HSE06 + transition-state theory with a kT/h prefactor gives oxygen vacancy near the a-HfO$_2$/a-InGaZnO$_4$ interface (0.7 Å into the amorphous HfO2 from interface 2, total charge +2, reaction: H in the O vacancy + H on a nearby anion → the vacancy + H2) (remark: one path at one site in one model; not checked against measurements) a log10 of the zero-point-corrected reverse rate per second (at 125 °C) of 9.7 and a log10 of the zero-point-corrected reverse rate per second (at 400 °C) of 11.2.
HSE06 hybrid DFT gives a complex of an oxygen vacancy and a hydrogen interstitial in anatase titanium dioxide (space group I4$_1$/amd, no. 141) (ground-state configuration in each charge state) (remark: the pair may not be bound; not checked against measurements) a relaxation volume (charge +3, Fermi level at the valence band top) of 11.9 Å³, a relaxation volume (charge +3, Fermi level at the conduction band bottom) of 11.2 Å³, a slope of the formation energy with tensile biaxial strain in the (001) plane (charge +3, Fermi level at the valence band top) of -96 meV/%, a slope of the formation energy with tensile strain under uniaxial stress along [100] (charge +3, Fermi level at the valence band top, minimum over orientations) of -104 meV/% and a slope of the formation energy with tensile strain under uniaxial stress along [100] (charge +3, Fermi level at the valence band top, maximum over orientations) of 28 meV/%.
PBE0-D3(BJ) on r²SCAN+rVV10 geometries gives one N2 molecule in hydrogenated amorphous silicon (a-Si:H) containing 10% hydrogen (H$_{12}$Si$_{108}$ supercell) (min.-energy site, 1 cell, d(center–nearest atom) = 2.48 Å in pristine glass, min. contact d(N···H) = 2.52 Å) (remark: not checked against measurements; a learned potential made the glass; for the intact gas, which may also react with the glass) a solution energy (from the free gas, negative if bound) of -0.19 eV.
DD-RSH-CAM predicts that yttrium substituting for indium in Al$_7$InN$_8$ (space group Cm, no. 8) (alloy with an ordered atomic arrangement) (remark: a charge may not be stable) has a transition level above valence band (+2/+1) of 0.03 eV and a transition level below conduction band (+2/+1) of 5.19 eV.
HSE06 hybrid DFT gives interstitial H$_2$ in amorphous In-Zn-O (In:Zn = 1:3) (remark: a learned potential made the glass; not checked against measurements) a standard deviation over sites beside voids of the lowest single-hop barrier (charge 0, from H2 to one H on metal and a hydroxyl) of 0.15 eV and a standard deviation over sites beside voids of the lowest single-hop barrier (charge 0, H2 moves to another place) of 0.55 eV.
r²SCAN on r²SCAN+rVV10 geometries predicts that an S atom (in COS; bonded to C, and to Si of the surface) of reacted COS (inserted into a surface Si-Si bond) on H-covered Si(100)-p(2×1) with all dimers doubly occupied (one H per dimer Si) (coverage 0.85 × 10¹⁴ cm⁻²) (remark: other products may be lower) has a Bader charge of S (ground state) of -0.64 e, a Bader charge of S (with the core hole, counting its charge) of -0.38 e and an adsorbate's gain of Bader electrons with the core hole (which overstates the charge transfer) of 0.44.
LAK on r²SCAN geometries predicts that an O atom (bonded to 2 In and 2 Ga; to 1 In and 2 Ga without the defect; 3.65 Å from the defect) at interstitial H (charge -1; as H on metal; nearest metals Zn at 1.7 Å, Ga at 1.7 Å, Ga at 3.1 Å, Ga at 3.4 Å and Zn at 3.5 Å) in amorphous mixed oxide of indium, gallium and zinc in the atomic proportions 2:2:1 (remark: such values missed their lab check; a learned potential made the glass; usually not the lowest form at this charge) has a quadrupole coupling C_Q of ¹⁷O of -1.67 MHz.
DD-r²SCAN predicts that antimony substituting for nitrogen in gallium nitride (total magnetization (μB): 1 for q = +1, 0 for q = 0) (remark: such values missed their lab check) has a vertical emission energy if radiative (electron capture at charge +1) of 1.98 eV, a vertical photoionization energy (electron release from charge 0) of 2.99 eV, a vertical emission energy if radiative (hole capture at charge 0) of 0.70 eV and a vertical photoionization energy (hole release from charge +1) of 1.71 eV.
PBE0-D3(BJ)//ωB97X-D3(BJ) predicts that the gas-phase ion-pair formation e⁻ + CoCp(NH3) → Co(NH3)⁺ + Cp⁻ + e⁻ (remark: not checked against measurements; an electronic state is unsure) has a thermochemical threshold energy at 0 K of 7.62 eV.
optB88-vdW//rev-vdW-DF2 predicts that *CH$_2$CHCH + *O → *CHCHCH + *OH on Co(0001) (remark: not checked against measurements) has a reaction energy (each species adsorbed separately) of 0.22 eV.
scalar-relativistic Hartree-Fock gives a neutral Li atom interacting with a neutral Ir atom in vacuum (lowest-lying state found, central collision (b = 0), energy in the centre-of-mass frame) (remark: not checked against measurements; lacks spin-orbit coupling, which matters here) a distance of closest approach (at 1 eV) of 1.787 Å, a distance of closest approach (at 3 eV) of 1.564 Å, a distance of closest approach (at 10 eV) of 1.253 Å, a distance of closest approach (at 30 eV) of 0.992 Å and a distance of closest approach (at 100 eV) of 0.742 Å.
r²SCAN+rVV10 predicts that an M-phase (P21/c) HfO$_2$ (001) film with 12 layers of metal ions and vacuum on both sides (bare surfaces) (remark: not checked against measurements) has a surface energy (mean of both faces) of 2.04 J/m2, an energy relative to the bulk monoclinic (P21/c) phase of 279.6 meV per cation and a magnitude of the difference between its faces' vacuum levels of 0.00 eV.
scalar-relativistic ωB97M-V gives an isolated pair of neutral Ar and Cs atoms (lowest electronic state found, relative to the separate atoms) (remark: not checked against measurements) an interaction energy (0.6 Å apart) of 1006.4 eV, an interaction energy (0.7 Å apart) of 612.9 eV, an interaction energy (0.8 Å apart) of 401.5 eV, an interaction energy (0.9 Å apart) of 274.3 eV, an interaction energy (1 Å apart) of 192.5 eV and an interaction energy (1.1 Å apart) of 136.4 eV.
RPBE//rev-vdW-DF2 predicts that the surface step RuCl4* + Al* ⟶ RuCl3* + AlCl* on RuAl(100) terminated by Al (remark: this method puts whole depositions too far uphill; a bond is so stretched that an adsorbate may be little more than its pieces) has a reaction energy (each species adsorbed separately) of -0.24 eV.
PBEsol on r²SCAN geometries gives a single interstitial Al atom in a-W$_2$N (relaxed from the largest voids, site-averaged) (remark: not checked against measurements; a learned potential made the glass; the glass settled further at some sites) a solution energy (against bulk Al) of -0.29 eV.
HSE06 hybrid DFT predicts that iron substituting for silicon in beta-silicon nitride (charge -1, spin 5/2, about Cs symmetry, nucleus: Fe with 4 N at 1.89 to 1.90 Å, part of the defect and with the most spin) (remark: transition-metal guests' couplings missed their lab check; the orbital term is left out, and may be large) has a principal ⁵⁷Fe hyperfine value (smallest in size) of -14.7 MHz, a principal ⁵⁷Fe hyperfine value (middle in size) of -15.2 MHz, a principal ⁵⁷Fe hyperfine value (largest in size) of -15.5 MHz and a core-polarization part of the isotropic ⁵⁷Fe hyperfine coupling of -27.1 MHz.
HSE06 hybrid DFT predicts that a substitutional fluorine impurity in cubic diamond (carbon) (in the q = +1 charge state) (remark: from a small supercell, whose images affect the defect strongly) has an on-site force constant of F (softest direction) of 9.3 eV/Å², an on-site force constant of F (intermediate direction) of 9.3 eV/Å² and an on-site force constant of F (stiffest direction) of 18.7 eV/Å².
rev-vdW-DF2 on r²SCAN+rVV10 geometries gives the reaction Si-H + HF → Si-F + H2 of one molecule with one Si-H bond in a-SiN:H with 20 at.% H (Si$_{44}$N$_{62}$H$_{26}$ model) (for a single 1.48 Å bond chosen for its low-energy transition state, bond lengths at the attacked atom Si–H 1.48 Å and Si–N 1.71, 1.76 and 1.79 Å, departing H bound to 1 Si) (remark: barely checked against measurements; the glass is a bond-switching model; other bonds change too; probably about 0.2 eV too low, to judge by coupled cluster on molecules; the highest of 2 saddles; a higher saddle may lie on the way) a transition-state energy (relative to the free gas and the empty glass) of 0.70 eV and an activation barrier (from the molecule's lowest state beside the bond) of 1.59 eV.
rev-vdW-DF2 predicts that the elementary step Ir(CH$_2$CHCH$_2$)* + * → Ir* + CH$_2$CHCH$_2$* on Ir(111) (remark: this method puts whole depositions too far uphill) has a reaction energy (each species adsorbed separately) of 0.55 eV.
transition-state theory on rev-vdW-DF2//r²SCAN+rVV10 gives the reaction Hf(NEtMe)4 → C12H31HfN4* + H* (by C-H scission; Hf(NEtMe)4 = tetrakis(ethylmethylamido)hafnium) at a full inhibitor layer of 3-hexyne (bound by hexyne → C6H9* + ½ H2; 3.4 per nm²), less one molecule per cell, on bare W(110) (1.48 nm² cell, gas at 10 Pa) (remark: not checked against measurements; with estimated vibrations) a Arrhenius activation energy of the reaction from the adsorbed state (250 °C) of 0.60 eV, a log10 of the rate constant of the reaction from the adsorbed state in s⁻¹ (250 °C) of 3.7, a log10 of the reverse rate constant in s⁻¹ (250 °C) of 1.3 and a log10 of the reaction probability per collision (250 °C) of -9.7.
r²SCAN+rVV10//rev-vdW-DF2 gives the reaction RuCl2* → RuCl* + Cl* on Ru/Si-terminated CsCl-type RuSi(110) (remark: the same calculation in rev-vdW-DF2 missed its lab check) an activation barrier from the adsorbed reactant of 0.88 eV.
r²SCAN on r²SCAN+rVV10 geometries gives Y in place of Al paired with O in place of N at the 180° domain wall on (10-10) in wurtzite AlN (the zigzag inversion boundary IDB*, charge +1, defect at (0.333, 0.667, 0) and (0.333, 0.667, -0.5) of the non-polar parent's cell, one defect per 93 Å² of wall, wall moving held flat) (remark: not checked against measurements; uncorrected for its images' field, which can attract the wall) a barrier for the wall to step through the defect (easier direction) of 3.616 eV, a barrier for the wall to step through the defect (harder direction) of 3.811 eV, a highest overall climb for the wall to pass the defect (easier direction) of 3.811 eV and a highest overall climb for the wall to pass the defect (harder direction) of 3.814 eV.
ωB97X-D3(BJ) predicts that gaseous C2F3I⁺ (doublet, cation of: trifluoroiodoethylene) has a zero-point energy of 0.541 eV, a lowest harmonic wavenumber of 114 cm-1 and a highest harmonic wavenumber of 1615 cm-1.
ωB97M-V/C-PCM//B3LYP-D4 gives the wet-etch step in which aqueous HF$_2$⁻ breaks the In-N bond of the InN cluster model In(OH)F(H$_2$O)-NHIn(OH)$_2$(H$_2$O) (3 additional explicit water molecules, 1 M etchant, alternative to the lowest pathway found, incoming group binds to the metal first) (remark: this method missed its lab check; the metal has fewer neighbors than in many solids, so may react far more easily than its film; the metal may hold too few waters; ωB97M-V's barriers on metals are below measured ones; forms with a further bridge, which can be much lower, were left out) a Gibbs energy barrier at 25 °C (largest rise from the reactants or any minimum reached first) of 80.3 kJ/mol.